Calculated properties

We ran CCSD(T)//ωB97X-D3(BJ) on the formation of Ir(NH2)2Cl3 from IrCl3 and N2H4 by gas-phase oxidative addition (remark: the same calculation in ωB97M-V missed its lab check on activation energies; DFT didn't confirm the whole path; part of the path wasn't followed, so the barrier may be higher; strong spin-orbit coupling is left out; its basis overbinds saddles with such heavy atoms, so the barrier is probably too low) and found that its transition-state enthalpy at 298 K (relative to the separated reactants, singlet path, step 2 of 2) is -141.7 kJ/mol.
We ran r2SCAN+rVV10 on AlMe2(OiPr) adsorbed on α-cristobalite SiO2(101) with 4.9 F per nm² (coverage 0.61 per nm², intact) (remark: not checked against measurements; counts from the monomer, though the vapour can be largely dimers) and found that its adsorption energy (negative if bound) is -1.38 eV.
We ran DFT-PBEsol on bulk diffusion of Sn in Cu (remark: the same calculation in r2SCAN missed its lab check) and found that its energy of the substitutional Sn above the most stable state of Sn there is 0.00 eV and its energy of the pair of substitutional Sn and a vacancy on Cu sites above the most stable state of Sn there is 0.91 eV.
When BH2OC(CH3)(CHC(CH3)(O))* → acac* + BH2* on Ir(100) (acac: acetylacetonate) is calculated with rev-vdW-DF2 (remark: this method missed its lab check; the barrier may be far too high, as the path may not begin at the reactant's lowest pose; a reactant or product has no intact minimum; further bonds break past the saddle), the energy of the transition state relative to the gas-phase reactant is -0.98 eV.
When an In atom (bonded to 6 O; 3.84 Å from the defect) at an O vacancy holding one H (charge +1; as H on metal; the missing O was bonded to 4 In; nearest metals In at 2.1 Å, In at 2.2 Å, In at 2.3 Å, In at 2.8 Å and In at 3.8 Å) in amorphous In-Ga-Zn oxide (In:Ga:Zn = 4:1:1) is calculated with DFT-r2SCAN (remark: such values missed their lab check, which had only other elements; a learned potential made the glass), the quadrupole coupling C_Q of ¹¹⁵In is 227 MHz and the field-gradient asymmetry η is 0.89.
We ran DFT-r2SCAN on an O atom (bonded to 4 Zn; 3.86 Å from the defect) at an O vacancy holding two H (charge +2; as one H on metal and a hydroxyl; the missing O was bonded to 4 Zn; nearest metals Zn at 1.7 Å, Zn at 2.0 Å, Zn at 2.2 Å, Zn at 2.6 Å and In at 3.1 Å) in amorphous In-Zn-O with In:Zn = 1:5 (remark: such values missed their lab check; a learned potential made the glass; includes a lasting rearrangement of the glass; the sign means little, as η is near 1) and found that its quadrupole coupling C_Q of ¹⁷O is -2.10 MHz and its field-gradient asymmetry η is 0.95.
We ran LAK on r2SCAN geometries on crystalline SiGe (F-43m) containing 6.25 Mn_Si impurities per hundred Si sites (1.5×10²¹ cm⁻³) (neutral dopants arranged periodically in an ordered alloy, fixed undoped r2SCAN cell, without spin-orbit interaction) (remark: not checked against measurements; its carriers are neither clearly free nor bound; the valence band edge is ill-defined) and found that its mean energy of the minority-spin Mn d level in the conduction band (above the valence band edge) is 1.94 eV, its bottom of the minority-spin Mn d level in the conduction band (above the valence band edge) is 1.14 eV, its top of the minority-spin Mn d level in the conduction band (above the valence band edge) is 3.60 eV, its filling of the minority-spin Mn d level in the conduction band is 0.0 % and its share on Mn of the minority-spin Mn d level in the conduction band is 56 %.
We ran rev-vdW-DF2 on a single F adatom on bare rutile TiO2(110) (remark: the same calculation in r2SCAN+rVV10 missed its lab check on barriers; it may desorb before it hops; depends on the slab's thickness) and found that its hopping diffusion barrier in the easiest direction is 1.258 eV and its hopping diffusion barrier in the second easiest direction is 3.056 eV.
When wurtzite Al0.75Sc0.25N alloyed with Zn and Zr at 2.08% and 2.08% of the cation sites, respectively (stress-free, one Al34Sc12ZrZnN48 SQS, most favourable unconstrained ferroelectric reversal path identified in a cell of 48 f.u.) is calculated with r2SCAN+rVV10, the volume per cation site (at the transition state) is 22.95 Å³, the c/a ratio (at the transition state) is 1.534 and the calculated band gap (at the transition state) is 3.10 eV.
We ran r2SCAN ΔSCF on r2SCAN+rVV10 geometries on a Zr atom (in C12H33N4Zr; bonded to 4 N, and to O of the surface) of reacted Zr(NEtMe)4 (turned into C12H33N4Zr (with H from the slab, on O)) on (0001) surface of β-Si3N4 with OH and NH coverages of 6.0 and 6.0 nm⁻² (surface concentration Γ = 0.67 nm⁻²) (remark: its lab check passed, but had no case like this; the surface is metastable, as it has a lower form; its calibration, in a metal, may not carry over; other products may be lower; less sure for a transition metal in a compound) and found that its core-level Zr 3d5/2 binding energy (from the vacuum level of the adsorbate-free surface, calibrated to one measured line) is 185.70 eV.
When ZrO2, tetragonal, S.G. P42/nmc, cation sites 12.5% Sc and 6.25% W (zero stress, one Zr26Sc4W2O64 special quasirandom structure (SQS)) is calculated with DFT-PBEsol (remark: not checked against measurements; the tetragonal cell is distorted, and is tetragonal only on average), the mean optical permittivity is 5.60.
When SiMe3(NHSiMe3) adsorbed on bare monoclinic HfO2(001) (molecular adsorbate, areal density 0.95 nm⁻²) is calculated with r2SCAN+rVV10 (remark: the surface is metastable, as it has a lower form; at best metastable, as a reacted form is lower in r2SCAN+rVV10; a bond of the surface opens), the net Bader charge on the adsorbate is 0.06 e and the vacuum level shift on adsorption is -0.74 eV.
We ran r2SCAN on HSE06 geometries on Si-site Al next to O-site F in ZrSiO4 [I4_1/amd, tetragonal] (charge -1, spin 1/2, about Cs symmetry, nucleus: O with 1 Si at 1.61 Å and 2 Zr at 2.16 to 2.19 Å, 2.16 Å from the atom with the most spin) (remark: the sign means little, as η is near 1) and found that its quadrupole coupling eQVzz/h of ¹⁷O is -2.59 MHz.
We ran r2SCAN+rVV10 on r2SCAN geometries on an extra Ag atom in hydrogenated amorphous carbon (a-C:H) with 36% H (charge +1, mean over cells) (remark: not checked against measurements; the glass is a bond-switching model) and found that its barrier to migrate 10 Å from its lowest site is 1.41 eV.
When Zr-site Mg next to Zr-site Ta in monoclinic ZrO2 [P2_1/c, monoclinic] (charge 0, spin 1/2, about C1 symmetry, nucleus: Zr with 7 O at 2.06 to 2.26 Å, 2.26 Å from the atom with the most spin) is calculated with DD-PBE0 on HSE06 geometries (remark: this charge is never the stable one), the quadrupole coupling eQVzz/h of ⁹¹Zr is -30.0 MHz and the net spin on the atom (in its Voronoi cell) is -0.013 electrons.
When O-site S in α-Ga2O3 [R-3c, rhombohedral] (neutral defects, 1 × 10²⁰ cm⁻³, directionally averaged) is calculated with HSE06 (partly with r2SCAN force constants) + T-matrix and Boltzmann transport (remark: the same calculation in r2SCAN missed its lab check), the reduction of the lattice thermal conductivity at 300 K is 10 % and the added thermal resistivity at 300 K is 7.9 m K/kW.